Formula	Symmetry	Method	Formation energy from the elements [eV/atom]
delafossite CuInO2	-	RPA@r2SCAN	-1.39
Pt3PdCoNiGe6	Pm	HSE06	-0.35